When a C atom (in C12H33N4Ti; bonded to 2 H, N and C; C-N 1.49 Å, C-C 1.52 Å) of reacted Ti(NEtMe)4 (turned into C12H33N4Ti (with H from the slab, on O)) on α-cristobalite SiO₂(101) slab with single (Q3) silanols at a coverage of 4.9 nm⁻² (coverage 0.61 per nm²) is calculated with r2SCAN ΔSCF on r2SCAN+rVV10 geometries (remark: not checked against measurements; other products may be lower), the core-level C 1s binding-energy shift (relative to C bonded to 2 H, N and C in gaseous Ti(NEtMe)4) is 0.58 eV, the initial-state part of the C 1s shift (relative to C bonded to 2 H, N and C in gaseous Ti(NEtMe)4) is 1.12 eV and the final-state (screening) part of the C 1s shift (relative to C bonded to 2 H, N and C in gaseous Ti(NEtMe)4) is -0.54 eV.